Calculations on Fe on Ge's site in GeSi3 (P-4m2) (an ordered alloy) with DD-RSH-CAM (remark: less sure for a partly filled d or f shell; this method missed its lab check) yield an Ec − ε(0/-) of 0.26 eV. With ωB97M-V/SMD//B3LYP-D4, we obtain for the 3rd TS of Si-O scission in SiO2 wet etching (etchant H3PO4, water solvent, cluster model Si(OH)F2-OSiH3) (4 further explicit waters, etchant at 1 mol/L, associative path; at this point: Si-O breaks) a Si-O Wiberg bond order (bond to the leaving group) of 0.20, an IAO partial charge of the central Si of 2.01 e and an IAO partial charge of the leaving oxygen atom of -0.87 e.